Calculated properties

Task: estimate the DFT (PBEsol) result for gamma′-AlNi$_3$ (Pm$\bar{3}$m, No. 221).
Answer: min. optical phonon freq. at Γ (imag. as negative) 213.1 cm^-1

Task: estimate the B3LYP result for LuBaO$_6$I (P312, No. 149).
Answer: calculated E$_g$ 4.38 eV